Calculated properties

crystal, space group, case, functional, remark, result, experiment
calcium yttrium oxide CaY2O4, Fd-3m, -, PBE0, -, magnetic moment 0.00 μB/atom, -
Y2Sc2Hg2O, I4/mmm, -, r2SCAN, -, density 7.66 g/cm³; energy above competing phases -9 meV/atom; cohesive energy 4.20 eV/atom; states at Fermi level 0.20 per eV per atom, -
titanium tin carbide Ti4SnC3, P6_3/mmc, -, "the Boltzmann equation for a metal (r²SCAN, scaled by Ziman's formula, with PBEsol's spin-orbit correction)", -, "phonon-limited resistivity at 77 K by Ziman's formula in r2SCAN, with any correction for spin-orbit coupling 1.45 μΩ cm", -
strontium aluminum germanide SrAlGe, P-6m2, -, r2SCAN, -, root-mean-square Fermi velocity 6.39 10⁵ m/s; plasma frequency along a 4.36 eV; plasma frequency along b 4.36 eV; plasma frequency along c 3.40 eV, -
Co-Ni compound Co4Ni3, P6_3/m, (10-10)-oriented surface, r²SCAN+rVV10, -, surface energy 2.89 J/m2, -
strontium zinc oxide SrZn2O3, Immm, -, PBE0, without LO-TO splitting, highest zone-center phonon 591 cm-1, -
manganese iron germanide MnFe2Ge2, Pmma, -, r2SCAN, -, largest atomic moment 3.51 μB; magnetisation 0.00 T; size of the spin polarisation at Fermi level 0.00 %; lead of parallel spins over the best other order -28 meV per magnetic atom, -
Hf-Sn compound Hf3Sn, P6_3/mmc, (20-21)-oriented surface, r2SCAN, -, work function 4.08 eV, -
ZnCu2SiSe2S2, Pc, "temperature: 600, bands: hse06, carriers: electrons, doping: 19", "AMSET without the carriers' screening of phonons (r²SCAN's bands fitted to HSE06's, with spin-orbit coupling)", -, Seebeck coefficient with 10¹⁹ electrons per cm³ at 600 K by AMSET -198 μV/K; peak power factor with electrons at 600 K by AMSET 7.4 μW/(cm K²); peak power factor with electrons at 600 K by AMSET along the best axis 10.0 μW/(cm K²); ratio of the best axis's peak power factor with electrons at 600 K by AMSET to the worst axis's at that doping 2.7; peak figure of merit with electrons at 600 K for an assumed lattice 0.34, -
Mn5Ga3, P63/mcm, -, r2SCAN, -, magnetic moment 2.16 μB/atom, -
GdGa3B4O12, R32, (31-42)-oriented surface, r2SCAN, -, surface energy 1.25 J/m2, -
B4 ZnO, -, (10-10)-oriented surface, r2SCAN, -, surface energy 1.11 J/m2, -
Pu-Pb compound PuPb2, I4_1/amd, -, "r²SCAN, with independent particles", -, film's extinction coefficient k at 248 nm 2.46; film's refractive index n at 248 nm 1.48, -
Os2Be2Al, P4/mbm, -, r2SCAN, -, "resistivity times mean free path 19.2 10⁻¹⁶ Ω m²; resistivity times mean free path, along the best axis 18.6 10⁻¹⁶ Ω m²; resistivity times mean free path, along the worst axis 19.4 10⁻¹⁶ Ω m²; spin polarisation of the current, negative for the minority spin 0.00 %", -
lanthanum zinc oxide La3ZnO, Pm-3m, (110)-oriented surface, r²SCAN+rVV10, -, work function 2.62 eV, -
In2Cu2SiS6, Cc, -, HSE06, -, calculated least direct gap 1.69 eV, -
Ca2HoBiMn4O12, Pm, -, r2SCAN, -, shear modulus 78 GPa; Young's modulus 207 GPa, -
γ-FeLiO2, -, -, r2SCAN, -, largest atomic moment 3.84 μB; magnetisation 0.00 T; lead of parallel spins over the best other order -234 meV per magnetic atom, "ordered moment 4.5 μB (tetragonal, for Fe, 77 K)"
CuAsO4, C2/c, -, r²SCAN+U, -, bulk modulus 34 GPa, -
copper magnesium indium telluride CuMgInTe3, C222_1, -, HSE06, -, calculated band gap 1.51 eV, -
half-Heusler FeTiSb, -, -, "r²SCAN+rVV10, with independent particles", -, film's extinction coefficient k at 365 nm 2.71; film's refractive index n at 365 nm 3.43, -
Fe-Pt compound FePt5, Cmmm, -, r2SCAN, -, volume 14.9 Å³/atom, -
Fe-Co-Ga compound Fe7Co4Ga, P4/mmm, "double counting: fixed, bands: r2scan, kelvin: 600", "r²SCAN+DMFT at 600 K with a fixed double counting, paramagnetic, with an assumed rate for phonons", -, resistivity at 600 K by DMFT 111 μΩ cm; paramagnet's Seebeck coefficient at 600 K by DMFT -6 μV/K, -
Y2Pt2O7, Fd-3m, -, r2SCAN, -, density 8.54 g/cm³; energy above competing phases -120 meV/atom; cohesive energy 5.82 eV/atom, -
wurtsalt ZnZrN2, P3m1, -, r²SCAN+rVV10, -, volume 12.2 Å³/atom, -
CoAs2O6, P-31m, -, r2SCAN, -, density 5.70 g/cm³; energy above competing phases -38 meV/atom; cohesive energy 4.37 eV/atom, -
magnesium cadmium selenide MgCd2Se3, Imm2, -, HSE06, -, calculated band gap 2.17 eV, -
copper magnesium indium sulfide Cu2MgIn2S5, Cm, (71-2)-oriented surface, r2SCAN, -, surface energy 0.57 J/m2, -
Pd5Ge, C2/m, (023) surface, r2SCAN, -, surface energy 1.42 J/m2, -
La2SbO, P4/nmm, -, r²SCAN+rVV10, -, magnetic moment 0.00 μB/atom, -
ordered SrSe0.5S0.5, R-3m, -, HSE06, -, volume 29.1 Å³/atom, -
hafnium aluminum oxide Hf3AlO, Cmcm, -, r2SCAN, -, density 11.66 g/cm³; energy above competing phases 54 meV/atom; cohesive energy 6.41 eV/atom; states at Fermi level 0.47 per eV per atom, -